Calculated properties

compound & space group & case & method & remark & mean phonon-defect scattering rate from the force-constant change alone (1.5 THz) [ns⁻¹] & mean phonon-defect scattering rate from the force-constant change alone (2 THz) [ns⁻¹] & mean phonon-defect scattering rate from the force-constant change alone (3 THz) [ns⁻¹] & mean phonon-defect scattering rate from the force-constant change alone (4 THz) [ns⁻¹] & mean phonon-defect scattering rate from the force-constant change alone (6 THz) [ns⁻¹] \\
\hline
beta-Ga2O3 & C2/m & In on Ga's site, octahedral Ga site, neutral, 1e20 defects/cm³ & r²SCAN + T-matrix and Boltzmann transport & this method missed its lab check & 0.37 & 1.5 & 9.0 & 23 & 23 \\